Q: What does r2SCAN give for Ru(hcp)(0001) / a-TiO, about 7 Å, melt-quenched / Ru(hcp)(0001) (mean over 3 small models, layers listed bottom up, close-packed rows aligned) (remark: this method missed its lab check; a learned potential made the glass)?
A: The unrelaxed work of separation at the weakest rigid cut is 3.29 J/m² and the relaxed work of separation at the weakest rigid cut is 1.78 J/m².

Q: What does r2SCAN give for the fcc Rh(111) / about 15 Å of melt-quenched TiN / fcc Rh(111) junction (mean of 3 small samples, listed from the bottom up, close-packed rows parallel, the two leads aligned) (remark: this method missed its lab check; a learned potential made the glass; the film is partly ordered; it has moments that may be an artifact)?
A: The unrelaxed work of separation at the weakest rigid cut is 3.67 J/m² and the relaxed work of separation at the weakest rigid cut is 2.72 J/m².

Task: estimate the PBEsol result for the fcc Ir(111) / ~10 Å melt-quenched W2C / fcc Ir(111) junction (lowest-energy of 3 small samples, listed bottom to top, close-packed rows parallel, both leads aligned) (remark: the same calculation in r2SCAN missed its lab check; a learned potential made the glass).
Answer: unrelaxed work of separation at the weakest rigid cut 4.53 J/m², relaxed work of separation at the weakest rigid cut 4.37 J/m², unrelaxed work of separation of the lower Ir/W2C interface 6.35 J/m² and unrelaxed Wad, W2C/upper Ir 6.32 J/m²

Q: What does PBEsol give for the bcc Mo(110) / about 10 Å of melt-quenched Ta2ON / bcc Mo(110) junction (the lowest in energy of 3 small samples, listed from the bottom up, close-packed rows parallel) (remark: the same calculation in r2SCAN missed its lab check; a learned potential made the glass; the film is partly ordered)?
A: The unrelaxed work of separation at the weakest rigid cut is 4.14 J/m², the relaxed work of separation at the weakest rigid cut is 1.89 J/m², the unrelaxed work of separation of the lower Mo/Ta2ON interface is 6.05 J/m² and the unrelaxed Wad, Ta2ON/upper Mo is 5.72 J/m².

Task: estimate the r2SCAN result for the Si-terminated fluorite NiSi2(111) / about 10 Å of melt-quenched TaN / Si-terminated fluorite NiSi2(111) junction (the lowest in energy of 3 small samples, listed from the bottom up, close-packed rows parallel, the two leads twinned) (remark: this method missed its lab check; a learned potential made the glass).
Answer: unrelaxed work of separation at the weakest rigid cut 2.64 J/m², relaxed work of separation at the weakest rigid cut 2.33 J/m², rigid work of separation (between the lower NiSi2 and the TaN) 3.48 J/m² and rigid work of separation (between the TaN and the upper NiSi2) 3.16 J/m²

Task: estimate the RPBE result for the hcp Ru(0001) / about 10 Å of melt-quenched W2C / hcp Ru(0001) junction (the lowest in energy of 3 small samples, listed from the bottom up, close-packed rows parallel) (remark: the same calculation in r2SCAN missed its lab check; a learned potential made the glass; the film has reacted with the leads).
Answer: unrelaxed work of separation at the weakest rigid cut 4.57 J/m², relaxed work of separation at the weakest rigid cut 3.99 J/m², unrelaxed work of separation of the lower Ru/W2C interface 4.62 J/m² and unrelaxed Wad, W2C/upper Ru 4.91 J/m²

Q: What does r2SCAN+rVV10 on r2SCAN geometries give for mode I cleavage on (110) in NbC [Fm-3m, no. 225] (cleaved between atomic layers 1.58 Å apart, each surface terminated by both Nb and C) (remark: not checked against measurements; r2SCAN probably overstates the clean faces' magnetism)?
A: The rigid W_sep (both faces together, unrelaxed) is 8.00 J/m² and the ideal cleavage strength (rigid separation, estimated at the opening where the r2SCAN stress peaks) is 49.9 GPa.

Q: What does r2SCAN give for the fcc Cu(111) / about 10 Å of melt-quenched TaN / fcc Cu(111) junction (the lowest in energy of 3 small samples, listed from the bottom up, close-packed rows parallel, the two leads aligned) (remark: this method missed its lab check; a learned potential made the glass)?
A: The unrelaxed work of separation at the weakest rigid cut is 2.69 J/m², the relaxed work of separation at the weakest rigid cut is 2.09 J/m², the unrelaxed work of separation of the lower Cu/TaN interface is 3.73 J/m² and the unrelaxed Wad, TaN/upper Cu is 2.69 J/m².

Task: estimate the RPBE result for the Si-terminated fluorite CoSi2(111) / about 5 Å of melt-quenched TaN / Si-terminated fluorite CoSi2(111) junction (lowest-energy of 3 small samples, listed bottom to top, close-packed rows parallel, both leads aligned) (remark: the same calculation in r2SCAN missed its lab check; a learned potential made the glass; the film has reacted with the leads).
Answer: unrelaxed work of separation at the weakest rigid cut 2.72 J/m², relaxed work of separation at the weakest rigid cut 1.70 J/m², rigid work of separation (between the lower CoSi2 and the TaN) 2.72 J/m² and rigid work of separation (between the TaN and the upper CoSi2) 3.44 J/m²

Q: What does RPBE give for the bcc Mo(110)/melt-quenched Ta3SiN2/bcc Mo(110) junction with a Ta3SiN2 thickness of about 10 Å (most stable of 3 small samples, stacking sequence given bottom to top, close-packed rows aligned) (remark: the same calculation in r2SCAN missed its lab check; a learned potential made the glass)?
A: The unrelaxed work of separation at the weakest rigid cut is 4.25 J/m², the relaxed work of separation at the weakest rigid cut is 2.52 J/m², the unrelaxed work of separation of the lower Mo/Ta3SiN2 interface is 4.71 J/m² and the unrelaxed Wad, Ta3SiN2/upper Mo is 4.64 J/m².

Q: What does r2SCAN give for the CsCl-type RuAl(110) / about 5 Å of melt-quenched TiN / CsCl-type RuAl(110) junction (the lowest in energy of 3 small samples, listed from the bottom up, close-packed rows parallel) (remark: this method missed its lab check; a learned potential made the glass; the film has reacted with the leads)?
A: The unrelaxed work of separation at the weakest rigid cut is 3.66 J/m², the relaxed work of separation at the weakest rigid cut is 2.40 J/m², the rigid work of separation (between the lower RuAl and the TiN) is 3.66 J/m² and the rigid work of separation (between the TiN and the upper RuAl) is 4.01 J/m².

Task: estimate the r2SCAN result for the CsCl-type RuAl(110) / about 10 Å of melt-quenched Ti2ON / CsCl-type RuAl(110) junction (mean over 3 small models, layers listed bottom up, close-packed rows aligned) (remark: this method missed its lab check; a learned potential made the glass; the film is partly ordered).
Answer: unrelaxed work of separation at the weakest rigid cut 3.69 J/m² and relaxed work of separation at the weakest rigid cut 1.66 J/m²

Task: estimate the RPBE result for the hcp Ru(0001) / about 10 Å of melt-quenched TaN / fcc Cu(111) junction (the lowest in energy of 3 small samples, listed from the bottom up, matched at 12:13 surface cells, strained by up to 1.4%, each crystal's close-packed rows turned from the last one's by 16°) (remark: the same calculation in r2SCAN missed its lab check; a learned potential made the glass).
Answer: unrelaxed work of separation at the weakest rigid cut 2.07 J/m², relaxed work of separation at the weakest rigid cut 1.61 J/m², unrelaxed work of separation of the lower Ru/TaN interface 4.97 J/m² and unrelaxed Wad, TaN/upper Cu 2.07 J/m²

Q: What does RPBE give for the CsCl-type RhAl(110) / about 10 Å of melt-quenched TaN / CsCl-type RhAl(110) junction (the lowest in energy of 3 small samples, listed from the bottom up, close-packed rows parallel) (remark: the same calculation in r2SCAN missed its lab check; a learned potential made the glass)?
A: The unrelaxed work of separation at the weakest rigid cut is 2.14 J/m², the relaxed work of separation at the weakest rigid cut is 1.37 J/m², the rigid work of separation (between the lower RhAl and the TaN) is 2.14 J/m² and the rigid work of separation (between the TaN and the upper RhAl) is 3.41 J/m².

Q: What does PBEsol give for the bcc W(110)/melt-quenched Ti3SiN4/bcc W(110) junction with a Ti3SiN4 thickness of about 10 Å (most stable of 3 small samples, stacking sequence given bottom to top, close-packed rows aligned) (remark: the same calculation in r2SCAN missed its lab check; a learned potential made the glass)?
A: The unrelaxed work of separation at the weakest rigid cut is 4.15 J/m², the relaxed work of separation at the weakest rigid cut is 2.54 J/m², the unrelaxed work of separation of the lower W/Ti3SiN4 interface is 7.15 J/m² and the unrelaxed Wad, Ti3SiN4/upper W is 6.08 J/m².

Task: estimate the r2SCAN+rVV10 on r2SCAN geometries result for cleavage on the (01-12) plane of Bi [R-3m] (A7 structure, cut between atomic planes 3.07 Å apart) (remark: not checked against measurements).
Answer: rigid W_sep (both faces together, unrelaxed) 1.185 J/m² and ideal cleavage strength (rigid separation, estimated at the opening where the r2SCAN stress peaks) 7.35 GPa

Task: estimate the r2SCAN+rVV10 on r2SCAN geometries result for mode I cleavage on (01-12) in SiC [P63mc, no. 186] (polytype 4H, one plane's atoms split between the two cleavage faces, C termination on each) (remark: not checked against measurements; may depend on the slab's thickness; this cut was chosen for its relaxed work, and a flat one may break fewer bonds).
Answer: rigid W_sep (both faces together, unrelaxed) 9.81 J/m²

Task: estimate the RPBE result for the Si-terminated fluorite NiSi2(111) / about 10 Å of melt-quenched TiN / Si-terminated fluorite NiSi2(111) junction (most stable of 3 small samples, bottom-up order, parallel close-packed rows, the two leads twinned) (remark: the same calculation in r2SCAN missed its lab check; a learned potential made the glass).
Answer: unrelaxed work of separation at the weakest rigid cut 1.83 J/m², relaxed work of separation at the weakest rigid cut 1.62 J/m², rigid work of separation (between the lower NiSi2 and the TiN) 2.16 J/m² and rigid work of separation (between the TiN and the upper NiSi2) 2.45 J/m²

Q: What does PBEsol give for the MnP-type NiSi(010) / about 5 Å of melt-quenched TiN / MnP-type NiSi(010) junction (most stable of 3 small samples, stacking sequence given bottom to top, close-packed rows aligned) (remark: the same calculation in r2SCAN missed its lab check; a learned potential made the glass; the film has reacted with the leads)?
A: The unrelaxed work of separation at the weakest rigid cut is 3.46 J/m², the relaxed work of separation at the weakest rigid cut is 2.12 J/m², the rigid work of separation (between the lower NiSi and the TiN) is 3.54 J/m² and the rigid work of separation (between the TiN and the upper NiSi) is 3.46 J/m².

Q: What does r2SCAN+rVV10 on r2SCAN geometries give for mode I cleavage on (211) in ZrC [Fm-3m, no. 225] (a cut that shares one atomic plane's atoms between the two sides, with C outermost on one side and Zr on the other) (remark: not checked against measurements; r2SCAN probably overstates the clean faces' magnetism; this cut was chosen for its relaxed work, and a flat one may break fewer bonds)?
A: The rigid W_sep (both faces together, unrelaxed) is 9.51 J/m² and the ideal cleavage strength (rigid separation, estimated at the opening where the r2SCAN stress peaks) is 54.4 GPa.

Task: estimate the r2SCAN result for Ru(hcp)(0001) / a-Ti3SiN4, about 10 Å, melt-quenched / Ru(hcp)(0001) (mean over 3 small models, layers listed bottom up, close-packed rows aligned) (remark: this method missed its lab check; a learned potential made the glass).
Answer: unrelaxed work of separation at the weakest rigid cut 4.08 J/m² and relaxed work of separation at the weakest rigid cut 2.58 J/m²

Q: What does r2SCAN give for mode I cleavage on (110) in TiO2 [P42/mnm, no. 136] (rutile structure, cleaved between atomic layers 0.71 Å apart, both surfaces O-terminated) (remark: not checked against measurements)?
A: The rigid W_sep (both faces together, unrelaxed) is 3.33 J/m², the critical cleavage stress σc for rigid separation is 26.0 GPa, the critical opening δc at peak cohesive stress is 0.45 angstrom and the rigid separation energy per cut bond is 2.00 eV.

Task: estimate the RPBE result for the fcc Ir(111) / about 10 Å of melt-quenched Ti2ON / fcc Ir(111) junction (the lowest in energy of 3 small samples, listed from the bottom up, close-packed rows parallel, the two leads aligned) (remark: the same calculation in r2SCAN missed its lab check; a learned potential made the glass).
Answer: unrelaxed work of separation at the weakest rigid cut 2.92 J/m², relaxed work of separation at the weakest rigid cut 1.20 J/m², unrelaxed work of separation of the lower Ir/Ti2ON interface 4.62 J/m² and unrelaxed Wad, Ti2ON/upper Ir 4.61 J/m²

Task: estimate the r2SCAN result for mode I cleavage on (01-12) in AlN [P63mc, no. 186] (wurtzite structure, a corrugated cut whose sides interlock by 0.61 Å, with N outermost on both sides) (remark: not checked against measurements; may depend on the slab's thickness; this cut was chosen for its relaxed work, and a flat one may break fewer bonds).
Answer: rigid W_sep (both faces together, unrelaxed) 9.09 J/m² and rigid separation energy per cut bond 3.23 eV